Computed values

Compound, Symmetry, Case, Method, Remark, Isotropic ²⁹Si hyperfine coupling a [MHz], Axial ²⁹Si hyperfine coupling b (A∥ = a + 2b) [MHz]
4H-silicon carbide, -, "complex of a magnesium substitutional on silicon and the carbon self-interstitial, 4H polytype, charge -1, spin 1/2, on the quasi-cubic site of Si, about Cs symmetry, nucleus: Si with 4 C at 1.78 to 1.87 Å, 1.78 Å from the atom with the most spin, mean of 2 alike", HSE06 hybrid DFT, the isotropic part lacks core polarization, -90.5, -11.4
diamond cubic Si, Fd-3m, "Pt on Si's site next to S on Si's site, charge 0, spin 1, about C3v symmetry, nucleus: Si with 4 Si at 2.35 to 2.36 Å, 5.81 Å from the atom with the most spin, mean of 3 alike", DD-PBE0 on HSE06 geometries, the ground state is unsure; sensitive to the k-mesh; the isotropic part lacks core polarization, -7.59, -0.48